Calculated properties

Compound, System, Method, Remark, Nearest-neighbour O_ads–Mo_surf distance [Å], Nearest-neighbour C_ads–Mo_surf distance [Å], Longest intra-adsorbate O-C bond length [Å], Intra-adsorbate C–H bond length [Å], Intra-adsorbate O–H bond length [Å]
HCOOH adsorbed on Mo(110) precovered with 7.1 F per nm², 1.12 nm² cell, rev-vdW-DF2, "the layer rearranges into a higher form than its reference, and a lower one may exist", 2.08, 2.41, 1.45, 1.10, 0.98